* reaction Ru(Me-amd)2(CO)2* → Ru(CH3NC(CH3)NCH2)(Me-amd)(CO)2* + H* on Ru(0001) precovered with 5.0 H per nm², 1.59 nm² cell, Me-amd: N,N'-dimethylacetamidinate: rev-vdW-DF2 (remark: this method missed its lab check on clean surfaces' barriers; the search may have missed a lower arrangement of the layer) energy barrier for the surface reaction from the adsorbed initial state 0.68 eV, Ea,app (from the gas-phase reactant) -2.95 eV, ΔETS relative to the clean surface (gas-phase reference for both) 0.05 eV
* *Mo(N(CH₃)₂)4 → *Mo(CH₃NCH₂)(N(CH₃)₂)3 + *H over Si/Mo(110) (Si precoverage 14.3 atoms/nm²), simulation cell of 1.75 nm² in the surface plane: optB88-vdW//rev-vdW-DF2 (remark: the same calculation in rev-vdW-DF2 missed its lab check on clean surfaces' barriers; includes a transfer of charge that depends on the cell, and is probably overstated) energy barrier for the surface reaction from the adsorbed initial state 0.67 eV
* *CNC(CH₃)NCHO → *CNC(CH₃)NCO + *H over Ir(111): r2SCAN+rVV10//rev-vdW-DF2 (remark: the same calculation in rev-vdW-DF2 missed its lab check) energy barrier for the surface reaction from the adsorbed initial state 0.79 eV
* elementary step CHCO* → CHC* + O* on O-covered Rh(111) with 6.0 preadsorbed O atoms per nm², simulation cell of 1.01 nm² in the surface plane: r2SCAN+rVV10//rev-vdW-DF2 (remark: the same calculation in rev-vdW-DF2 missed its lab check on clean surfaces' barriers; the barrier may be too high, as the path starts above the reactants' lowest state; the layer rearranges into a higher form than its reference, and a lower one may exist; the slab's lower magnetic state isn't used) energy barrier for the surface reaction from the adsorbed initial state 2.56 eV, activation energy of the reverse reaction from the separately adsorbed products 1.73 eV, ΔETS relative to the clean surface (gas-phase reference for both) 1.28 eV